1. Ga1 N3 Sc1 Y1 (space group Cm, No. 8), biaxial ε∥ = -1%, (001) plane: DFT-PBEsol hole effective mass mh* harmonically averaged over directions 0.353 mₑ, strain energy 2.978 meV per atom, half-trace of the in-plane stress tensor (compression negative) -3.910 GPa
2. Pt2SeTe3 (space group P1): DFT-PBEsol volume 23.2 Å³ per atom